ScGe2As4 [P-3m1] by r2SCAN+rVV10 -> net moment 0.00 μB/atom
Ru4B [Cm] by r²SCAN -> net moment 0.00 μB/atom
Y3B [Pmma] by r²SCAN (remark: the magnetic order is undecided) -> net moment 0.36 μB/atom
InGeTe [R-3m] by rev-vdW-DF2 -> net moment 0.00 μB/atom
Ba3WInP4 [P6_322] by r²SCAN -> net moment 0.00 μB/atom
CaSnO3 [R-3] by HSE06 -> net moment 0.00 μB/atom
Pd5Se [C2/m] by r²SCAN -> net moment 0.00 μB/atom
ZnSi2O5 [P6/mmm] by r²SCAN -> net moment 0.00 μB/atom
TcN [Im-3] by r²SCAN -> net moment 0.00 μB/atom
In4As2Se3 [Cc] by r2SCAN+rVV10 -> net moment 0.00 μB/atom
Li3MnBiTe [R-3m] by r2SCAN+rVV10 -> net moment 0.00 μB/atom
AcPtBi [F-43m] by r²SCAN -> net moment 0.00 μB/atom
TiSnO2 [P2_1/m] by r2SCAN+U+rVV10 -> net moment 0.00 μB/atom
thortveitite-type Sc2Ge2O7 [C2/m] by r²SCAN -> net moment 0.00 μB/atom
Ni2Pd3Cu2Au [P4mm] by r²SCAN -> net moment 0.29 μB/atom
In2Si [P-3m1] by r²SCAN -> net moment 0.00 μB/atom
Mo2SiO5 [R32] by r²SCAN -> net moment 0.00 μB/atom
CoGaSn2Sb3 [P-1] by r2SCAN+rVV10 -> net moment 0.00 μB/atom
LaGa3O3 [P1] by r²SCAN -> net moment 0.00 μB/atom
CaCuAs [P-6m2] by r²SCAN -> net moment 0.00 μB/atom
Y4InN5 [P2/m] by r²SCAN -> net moment 0.00 μB/atom
Pd13Se2 [P-1] by r²SCAN -> net moment 0.00 μB/atom
WMoB [P4/mbm] by r²SCAN -> net moment 0.00 μB/atom
Be2PdBr6 [P21/c] by optB86b-vdW -> net moment 0.00 μB/atom
AlWO3 [R-3] by r²SCAN -> net moment 0.00 μB/atom
In4WO5 [P21/c] by r²SCAN -> net moment 0.00 μB/atom
zinc blende AlP [F-43m] by LAK -> net moment 0.00 μB/atom
Cs2SiP2 [Ibam] by r²SCAN -> net moment 0.00 μB/atom
CeMnFeB6 [Pmmm] by r²SCAN -> net moment 0.01 μB/atom
Au5SbS4 [P4/mmm] by r2SCAN+rVV10 -> net moment 0.00 μB/atom
Rh2RuTe6 [P2/m] by r2SCAN+rVV10 -> net moment 0.00 μB/atom
Mg3ScN3 [Pmma] by r²SCAN -> net moment 0.00 μB/atom